First-principles data

When La₅Bi₃ [P6₃/mcm] is calculated with DFT-r2SCAN, the average volume per atom is 34.6 A^3/atom.